First-principles data

Task: estimate the RPBE result for the bcc Mo Σ57 (774)[1-10] symmetric tilt grain boundary (remark: not checked against measurements).
Answer: work of separation of the interface 3.75 J m⁻²

Task: estimate the r2SCAN meta-GGA result for the Σ15 (5-12)[11-2] symmetric tilt grain boundary in fcc Cu (remark: not checked against measurements).
Answer: work of separation of the interface 2.85 J m⁻²

Task: estimate the DFT (PBEsol) result for the interface between two Si-terminated fluorite CoSi2(111) slabs with 11.4 interfacial N atoms per nm² (from the lower lead upward, close-packed rows aligned, the leads mutually twinned) (remark: the same calculation in r2SCAN missed its lab check; an idealized interface; a lower structure may exist).
Answer: W_sep,min 2.44 J m⁻²

Q: What does DFT (PBEsol) give for the Σ13(320)[001] STGB in bcc Ta (remark: not checked against measurements)?
A: The work of separation of the interface is 4.23 J m⁻².

Q: What does RPBE give for the Σ15 (5-12)[11-2] symmetric tilt grain boundary in fcc Ag (remark: not checked against measurements)?
A: The work of separation of the interface is 0.94 J m⁻².

Task: estimate the r2SCAN meta-GGA result for the (33-62) twin boundary in WC-type MoP (remark: not checked against measurements).
Answer: work of separation of the interface 3.21 J m⁻²

Q: What does r2SCAN meta-GGA give for the Σ59 (7-13)[11-2] symmetric tilt grain boundary in rock-salt TiN (remark: not checked against measurements)?
A: The work of separation of the interface is 2.36 J m⁻².

Q: What does RPBE give for the Σ17 [1-10] symmetric tilt boundary with (334) boundary planes in CsCl-type RhAl (remark: not checked against measurements; a lower structure may exist)?
A: The work of separation of the interface is 2.50 J m⁻².

Task: estimate the RPBE result for the CsCl-type NiAl(110) / 3.4 C atoms per nm² / CsCl-type NiAl(110) junction (listed from the bottom up, close-packed rows parallel) (remark: the same calculation in r2SCAN missed its lab check; an idealized interface).
Answer: W_sep,min 2.56 J m⁻²

Q: What does DFT (PBEsol) give for a (102) twin in C54-type TiSi2 (conventional cell with a the shortest and c the longest edge) (remark: not checked against measurements; the work of separation may be too high; may not be converged)?
A: The work of separation of the interface is 3.44 J m⁻².

Q: What does RPBE give for the Σ5(430)/(100)[001] asymmetric tilt GB in fcc Ir (remark: not checked against measurements)?
A: The work of separation of the interface is 3.74 J m⁻².

Task: estimate the RPBE result for the Σ19 (116)[1-10] symmetric tilt grain boundary in fcc Rh (remark: not checked against measurements).
Answer: work of separation of the interface 3.33 J m⁻²

Task: estimate the RPBE result for the Σ99 (771)[1-10] symmetric tilt grain boundary in fcc Al (remark: not checked against measurements).
Answer: work of separation of the interface 1.47 J m⁻²

Task: estimate the r2SCAN meta-GGA result for the C11b WSi2(110)/C/C11b WSi2(110) junction with 7.1 C atoms/nm² (bottom layer named first, in-plane close-packed directions parallel) (remark: this method missed its lab check; an idealized interface; the parted faces rebuild; a lower structure may exist).
Answer: W_sep,min 3.38 J m⁻²

Task: estimate the RPBE result for the Σ19 (331)[1-10] symmetric tilt grain boundary in rock-salt ZrN (remark: not checked against measurements).
Answer: work of separation of the interface 2.55 J m⁻²

Task: estimate the RPBE result for a (40-45) twin boundary in TaN with the WC structure (remark: not checked against measurements; a lower structure may exist; the cut leaves faces that lie above the crystal's plain ones).
Answer: work of separation of the interface 3.76 J m⁻²

Q: What does RPBE give for the Σ5 (210)[001] symmetric tilt grain boundary in bcc W (remark: not checked against measurements)?
A: The work of separation of the interface is 4.53 J m⁻².

Q: What does RPBE give for the coincidence interface of Si-terminated CoSi2(111) with N-terminated wurtzite AlN(000-1) (9:13 lattice match, 13.9° rotation, strains of 0.7% and 0.7% in AlN) (remark: the same calculation in r2SCAN missed its lab check; an idealized interface)?
A: The work of separation along the original interface plane, each face keeping its interfacial atoms is 2.67 J m⁻².

Task: estimate the DFT (PBEsol) result for the [1-10](112) symmetrical tilt boundary in rutile-type TiO2 (remark: not checked against measurements; may depend on the cell's size; the cut leaves faces that lie above the crystal's plain ones).
Answer: work of separation of the interface 2.24 J m⁻²

Task: estimate the r2SCAN meta-GGA result for the bcc Mo(110) / 7.1 O atoms per nm² / bcc W(110) junction (bottom → top, ε_max = 0.3%, close-packed rows ∥) (remark: this method missed its lab check; an idealized interface; the parted faces rebuild).
Answer: W_sep,min 3.19 J m⁻²

Q: What does r2SCAN meta-GGA give for the (21-32)-twin boundary in A3-structured Hf (remark: not checked against measurements; may depend on the cell's size; the boundary is a wide layer)?
A: The work of separation of the interface is 3.21 J m⁻².

Q: What does DFT (PBEsol) give for the Σ43 (335)[1-10] symmetric tilt grain boundary in rock-salt HfN (remark: not checked against measurements)?
A: The work of separation of the interface is 3.03 J m⁻².

Task: estimate the r2SCAN meta-GGA result for the Σ19 (331)[1-10] symmetric tilt grain boundary in fcc Au (remark: not checked against measurements).
Answer: work of separation of the interface 1.68 J m⁻²

Q: What does r2SCAN meta-GGA give for the (30-32)[1-210] symmetric tilt grain boundary in AlB2-type TiB2 (remark: not checked against measurements; the cut leaves faces that lie above the crystal's plain ones)?
A: The work of separation of the interface is 6.52 J m⁻².